Calculated properties

[revPBE] BaCa2Ti3O9 in Cmmm: conduction-band effective mass = 0.58 m0
[PW91] ordered Sc0.5Al0.5N in P4/mmm: conduction-band effective mass = 0.24 m0
[GLLB-SC] KAlSiO4 in P31c, -1% biaxial strain in the (0001) plane: conduction-band effective mass = 0.54 m0
[r2SCAN] ScAsO4 in I41/a: conduction-band effective mass = 0.84 m0
[LDA] Ca2BiTaO6 in I4/m: conduction-band effective mass = 0.68 m0
[PBE] ordered Sc0.5In0.5N in P4/mmm: conduction-band effective mass = 0.09 m0
[PBEsol] Ca2TiZrO6 in P4/mmm: conduction-band effective mass = 0.58 m0
[PBE] ordered Cd0.5Mg0.5S0.75Te0.25 in P3m1: conduction-band effective mass = 0.14 m0
[PBE] CsAuC2N2 in R-3: conduction-band effective mass = 0.93 m0
[PBEsol] Zr3Si3N8 in R3: conduction-band effective mass = 1.06 m0
[rev-vdW-DF2] ordered Ge0.5Sn0.5BrI in R3m: conduction-band effective mass = 0.36 m0
[PBE] brookite TiO2 in Pbca, -0.5% biaxial strain in the (001) plane: conduction-band effective mass = 1.43 m0; vs experimental value: unstrained TiO2 (anatase, I41/amd): electron mass 1 m_e (single crystal)